Simulation summary

When the point defect Crᵢ in B-niobia (Δμi = 0 for all elements, relative to the elemental phases) is calculated with rev-vdW-DF2 with HSE06 band edges (remark: a lower state may be missing; not checked against measurements), the midgap formation energy is -3.98 eV and the defect charge state q (EF at midgap) is 3 e.

We ran DFT-HSE06 on the point defect Ptᵢ in hexagonal germanium oxide (Δμi = 0 for all elements, relative to the elemental phases) (remark: a lower state may be missing; a hybrid suits this metal reservoir poorly; not checked against measurements) and found that its midgap formation energy is 3.15 eV, its defect charge state q (EF at midgap) is 2 e, its formation energy in the +3 charge state with the Fermi level at the valence band maximum is -3.23 eV, its formation energy in the +2 charge state with the Fermi level at the valence band maximum is -2.43 eV, its formation energy in the +1 charge state with the Fermi level at the valence band maximum is 0.44 eV and its formation energy in the 0 charge state with the Fermi level at the valence band maximum is 3.72 eV.

When the point defect N_Sb in ordered AlSb₀.₅As₀.₅ (P4̄m2) (chemically ordered alloy, elemental reservoirs (Δμi = 0 for all species)) is calculated with DFT-HSE06 (remark: not checked against measurements), the midgap formation energy is 0.00 eV, the defect charge state q (EF at midgap) is 0.00 e and the formation energy in the 0 charge state with the Fermi level at the valence band maximum is 0.00 eV.

We ran DFT-HSE06 on the point defect Mn_Ge in cristobalite-like germanium diselenide (I4̄2d) (Δμi = 0 for all elements, relative to the elemental phases) (remark: a hybrid suits this metal reservoir poorly; not checked against measurements) and found that its midgap formation energy is -0.48 eV, its defect charge state q (EF at midgap) is -1 e, its formation energy in the 0 charge state with the Fermi level at the valence band maximum is 0.20 eV, its formation energy in the -1 charge state with the Fermi level at the valence band maximum is 0.75 eV and its formation energy in the -2 charge state with the Fermi level at the valence band maximum is 2.06 eV.

We ran rev-vdW-DF2 with HSE06 band edges on the point defect K_Si in silicon carbodiimide nitride (Aea2) (Δμi = 0 for all elements, relative to the elemental phases) (remark: not converged with the cell's size; an unsure finite-size correction; not checked against measurements) and found that its midgap formation energy is 5.50 eV and its defect charge state q (EF at midgap) is -3 e.

When the point defect Ti_Al in ordered Ga₀.₈₇₅Al₀.₁₂₅As (F4̄3m) (chemically ordered alloy, elemental reservoirs (Δμi = 0 for all species)) is calculated with rev-vdW-DF2 with HSE06 band edges (remark: not checked against measurements), the midgap formation energy is 1.06 eV and the defect charge state q (EF at midgap) is 1 e.

When the point defect Be_Zr in orthorhombic lead zirconium oxide (Δμi = 0 for all elements, relative to the elemental phases) is calculated with rev-vdW-DF2 with HSE06 band edges (remark: not checked against measurements), the midgap formation energy is 4.65 eV and the defect charge state q (EF at midgap) is -2 e.

When Ir on Ti's site in cubic SrTiO3 (Pm-3m) (with the pure elements as reservoirs) is calculated with rev-vdW-DF2 with HSE06 band edges (remark: not checked against measurements), the midgap formation energy is 7.71 eV and the defect charge state q (EF at midgap) is 1 e.

We ran DFT-HSE06 on interstitial Pd in Ga3AlP4 (P-43m) (an ordered alloy, with the pure elements as reservoirs) (remark: a lower state may be missing; a hybrid suits this metal reservoir poorly; not checked against measurements) and found that its midgap formation energy is 0.82 eV, its defect charge state q (EF at midgap) is 0.00 e and its formation energy in the 0 charge state with the Fermi level at the valence band maximum is 0.82 eV.

We ran DFT-HSE06 on P on Se's site in Ge4SeS3 (P-1) (an ordered alloy, with the pure elements as reservoirs) (remark: not checked against measurements) and found that its midgap formation energy is 0.83 eV, its defect charge state q (EF at midgap) is -1 e, its formation energy in the 0 charge state with the Fermi level at the valence band maximum is 1.46 eV and its formation energy in the -1 charge state with the Fermi level at the valence band maximum is 1.65 eV.

When the point defect As_O in trigonal yttrium oxyfluoride (Δμi = 0 for all elements, relative to the elemental phases) is calculated with DFT-HSE06 (remark: not checked against measurements), the midgap formation energy is 9.35 eV, the defect charge state q (EF at midgap) is 1 e, the formation energy in the +5 charge state with the Fermi level at the valence band maximum is -5.56 eV, the formation energy in the +3 charge state with the Fermi level at the valence band maximum is -0.18 eV, the formation energy in the +1 charge state with the Fermi level at the valence band maximum is 6.03 eV and the formation energy in the 0 charge state with the Fermi level at the valence band maximum is 9.36 eV.

We ran DFT-HSE06 on the point defect Cu_Al in ordered In₀.₂₅Al₀.₇₅P (P4̄3m) (chemically ordered alloy, elemental reservoirs (Δμi = 0 for all species)) (remark: not checked against measurements) and found that its midgap formation energy is 2.64 eV, its defect charge state q (EF at midgap) is -1 e, its formation energy in the 0 charge state with the Fermi level at the valence band maximum is 3.25 eV, its formation energy in the -1 charge state with the Fermi level at the valence band maximum is 3.84 eV and its formation energy in the -2 charge state with the Fermi level at the valence band maximum is 5.12 eV.

When Pd on As's site in alpha-As2Te3 (C2/m) (on the 4i site with 6 Te neighbours at a mean 2.87 Å, with the pure elements as reservoirs) is calculated with rev-vdW-DF2 with HSE06 band edges (remark: not checked against measurements), the midgap formation energy is -0.51 eV and the defect charge state q (EF at midgap) is 1 e.

We ran DFT-HSE06 on the point defect Niᵢ in PZT 50/50 (R3m) (Δμi = 0 for all elements, relative to the elemental phases) (remark: a lower state may be missing; a hybrid suits this metal reservoir poorly; not checked against measurements) and found that its midgap formation energy is 0.46 eV.

We ran rev-vdW-DF2 with HSE06 band edges on the point defect Li_Ga in ordered Ga₀.₂₅Al₀.₇₅P (P4̄3m) (chemically ordered alloy, elemental reservoirs (Δμi = 0 for all species)) (remark: not checked against measurements) and found that its midgap formation energy is 1.40 eV and its defect charge state q (EF at midgap) is -2 e.

We ran rev-vdW-DF2 with HSE06 band edges on the point defect Bi_In in ordered In₀.₅Al₀.₅P (P4̄m2) (Δμi = 0 for all elements, relative to the elemental phases) (remark: not checked against measurements) and found that its midgap formation energy is 1.87 eV and its defect charge state q (EF at midgap) is 0.00 e.

We ran DFT-HSE06 on the point defect Au_Cd in zinc-blende cadmium(II) sulfide (Δμi = 0 for all elements, relative to the elemental phases) (remark: not checked against measurements) and found that its midgap formation energy is 2.71 eV, its defect charge state q (EF at midgap) is -1 e, its formation energy in the +2 charge state with the Fermi level at the valence band maximum is 2.19 eV, its formation energy in the 0 charge state with the Fermi level at the valence band maximum is 2.85 eV and its formation energy in the -1 charge state with the Fermi level at the valence band maximum is 3.77 eV.

When interstitial Ta in GaAlSb2 (P-4m2) (an ordered alloy, with the pure elements as reservoirs) is calculated with r2SCAN+rVV10 with HSE06 band edges (remark: a lower state may be missing; not checked against measurements), the midgap formation energy is 3.20 eV and the defect charge state q (EF at midgap) is 1 e.

We ran rev-vdW-DF2 with HSE06 band edges on the point defect Auᵢ in fluorite calcium fluoride (Δμi = 0 for all elements, relative to the elemental phases) (remark: a lower state may be missing; not checked against measurements) and found that its midgap formation energy is 5.43 eV and its defect charge state q (EF at midgap) is 1 e.

We ran DFT-HSE06 on the point defect Pt_Si in zircon (ZrSiO₄) (Δμi = 0 for all elements, relative to the elemental phases) (remark: a hybrid suits this metal reservoir poorly; not checked against measurements) and found that its midgap formation energy is 10.85 eV, its defect charge state q (EF at midgap) is -1 e, its formation energy in the +2 charge state with the Fermi level at the valence band maximum is 8.78 eV, its formation energy in the +1 charge state with the Fermi level at the valence band maximum is 9.45 eV, its formation energy in the 0 charge state with the Fermi level at the valence band maximum is 10.99 eV and its formation energy in the -1 charge state with the Fermi level at the valence band maximum is 14.08 eV.

We ran rev-vdW-DF2 with HSE06 band edges on Sc on Ga's site in GaAl7N8 (Cm) (an ordered alloy, with the pure elements as reservoirs) (remark: not checked against measurements) and found that its midgap formation energy is -1.73 eV and its defect charge state q (EF at midgap) is 0.00 e.

When a substitutional Co impurity at the Dy site in bixbyite dysprosium oxide (Wyckoff site 8a, coordination number 6 with O ligands, mean distance 2.28 Å, each chemical potential equal to the energy per atom of the pure element) is calculated with DFT-HSE06 (remark: a hybrid suits this metal reservoir poorly; the guest's 4f shell is frozen; not checked against measurements), the midgap formation energy is 6.25 eV, the defect charge state q (EF at midgap) is -1 e, the formation energy in the +2 charge state with the Fermi level at the valence band maximum is 5.72 eV, the formation energy in the +1 charge state with the Fermi level at the valence band maximum is 5.97 eV, the formation energy in the 0 charge state with the Fermi level at the valence band maximum is 6.80 eV and the formation energy in the -1 charge state with the Fermi level at the valence band maximum is 8.98 eV.

When the point defect Ru_Zn in ordered Mg₀.₂₅Zn₀.₇₅Se (P4̄3m) (chemically ordered alloy, elemental reservoirs (Δμi = 0 for all species)) is calculated with DFT-HSE06 (remark: a hybrid suits this metal reservoir poorly; not checked against measurements), the midgap formation energy is 2.77 eV, the defect charge state q (EF at midgap) is 0.00 e, the formation energy in the +2 charge state with the Fermi level at the valence band maximum is 1.53 eV, the formation energy in the +1 charge state with the Fermi level at the valence band maximum is 1.94 eV, the formation energy in the 0 charge state with the Fermi level at the valence band maximum is 2.77 eV and the formation energy in the -1 charge state with the Fermi level at the valence band maximum is 4.83 eV.

We ran DFT-HSE06 on the point defect Co_Y in Y₃Al₅O₁₂ garnet (Δμi = 0 for all elements, relative to the elemental phases) (remark: a hybrid suits this metal reservoir poorly; not checked against measurements) and found that its midgap formation energy is 6.66 eV, its defect charge state q (EF at midgap) is -1 e, its formation energy in the +2 charge state with the Fermi level at the valence band maximum is 6.88 eV, its formation energy in the +1 charge state with the Fermi level at the valence band maximum is 7.29 eV, its formation energy in the 0 charge state with the Fermi level at the valence band maximum is 8.01 eV and its formation energy in the -1 charge state with the Fermi level at the valence band maximum is 9.80 eV.

We ran DFT-HSE06 on the point defect Auᵢ in BiSbTe₃ (P2/m) (chemically ordered alloy, elemental reservoirs (Δμi = 0 for all species)) (remark: an unsure finite-size correction; a lower state may be missing; not checked against measurements) and found that its midgap formation energy is 0.68 eV, its defect charge state q (EF at midgap) is 1 e and its formation energy in the +1 charge state with the Fermi level at the valence band maximum is 0.36 eV.

When the point defect Br_S in ordered ZnSe₀.₂₅S₀.₇₅ (P4̄3m) (chemically ordered alloy, elemental reservoirs (Δμi = 0 for all species)) is calculated with DFT-HSE06 (remark: not checked against measurements), the midgap formation energy is 0.51 eV, the defect charge state q (EF at midgap) is 1 e and the formation energy in the +1 charge state with the Fermi level at the valence band maximum is -1.01 eV.

We ran DFT-HSE06 on the point defect Bᵢ in ordered Mg₀.₅Zn₀.₅Se (P4̄m2) (chemically ordered alloy, elemental reservoirs (Δμi = 0 for all species)) (remark: a lower state may be missing; not checked against measurements) and found that its midgap formation energy is 3.75 eV, its defect charge state q (EF at midgap) is 1 e, its formation energy in the +3 charge state with the Fermi level at the valence band maximum is 0.02 eV, its formation energy in the +1 charge state with the Fermi level at the valence band maximum is 2.28 eV, its formation energy in the 0 charge state with the Fermi level at the valence band maximum is 4.62 eV and its formation energy in the -1 charge state with the Fermi level at the valence band maximum is 7.04 eV.

When the point defect Agᵢ in zinc-blende boron nitride (Δμi = 0 for all elements, relative to the elemental phases) is calculated with r2SCAN with HSE06 band edges (remark: a lower state may be missing; not converged with the cell's size; the guest may have taken a host atom's site; not checked against measurements), the midgap formation energy is 19.68 eV and the defect charge state q (EF at midgap) is 1 e.

When the point defect Li_Y in YAl₃N₄ (Cm) (chemically ordered alloy, elemental reservoirs (Δμi = 0 for all species)) is calculated with r2SCAN with HSE06 band edges (remark: not converged with the cell's size; not checked against measurements), the midgap formation energy is 3.08 eV and the defect charge state q (EF at midgap) is 0.00 e.

We ran DFT-HSE06 on the point defect Cl_Se in orthorhombic antimony(III) selenide (Pnma) (at the 4c position, 3 × Sb at ⟨d⟩ = 2.76 Å, Δμ = 0 for every species exchanged, relative to its elemental phase) (remark: a lower state may be missing; not checked against measurements) and found that its midgap formation energy is -0.66 eV, its defect charge state q (EF at midgap) is 1 e, its formation energy in the +1 charge state with the Fermi level at the valence band maximum is -1.39 eV and its formation energy in the -1 charge state with the Fermi level at the valence band maximum is 1.13 eV.

We ran r2SCAN+rVV10 with HSE06 band edges on the point defect Coᵢ in 2H-molybdenum diselenide (Δμi = 0 for all elements, relative to the elemental phases) (remark: a lower state may be missing; not checked against measurements) and found that its midgap formation energy is 1.71 eV and its defect charge state q (EF at midgap) is 1 e.

When the point defect Sc_Zn in inverse spinel zinc orthostannate (P4₁22) (Wyckoff site 4a, coordination number 6 with O ligands, mean distance 2.13 Å, each chemical potential equal to the energy per atom of the pure element) is calculated with rev-vdW-DF2 with HSE06 band edges (remark: not checked against measurements), the midgap formation energy is -5.85 eV and the defect charge state q (EF at midgap) is 1 e.